| Formula | Symmetry | Theory | Remark | m_e* [m0] |
|---|---|---|---|---|
| rhombohedral InAlO3 | R3m | PBEsol+D3(BJ) | - | 0.26 |
| rhombohedral PbBi2S4 | R-3m | DFT (LDA) | - | 0.19 |
| tetragonal AuAlSiSe4 | I-4 | vdW-DF3-opt1 | - | 0.16 |
| orthorhombic SnPtS4 | Imma | DFT (r2SCAN) | - | 0.45 |
| tetragonal In2GeTe | I-42d | HISS | - | 0.04 |
| BaSrZn4O6 | C2/m | r²SCAN+D3(BJ) | - | 0.31 |
| cubic TaIrSi | F-43m | DFT (PBEsol) | - | 0.24 |
| Ca2ScO3Cl | P4/nmm | LMBJ | - | 0.99 |
| Al5P2As3 | Cm | DFT (r2SCAN) | doubtful | 0.32 |
| trigonal InAl5As3P3 | P3m1 | DFT (PBEsol) | - | 0.33 |
| Na2CdGeTe2Se2 | C2 | optPBE-vdW | - | 0.12 |
| tetragonal Ag2CuTaTe4 | P-42m | DFT (PBEsol) | - | 0.95 |
| tetragonal Ca2ScAgO4 | P4/mmm | DFT (PBEsol) | - | 0.99 |
| MgHgZn3Se5 | R3m | DFT (r2SCAN) | - | 0.11 |
| Rh4S3OCl4 | P3m1 | BEEF-vdW | doubtful: it relaxed to a cell whose proportions differ from the given one's by over 8% | 3.15 |
| tetragonal KRbMg2Bi2 | P4mm | DFT (r2SCAN) | - | 0.10 |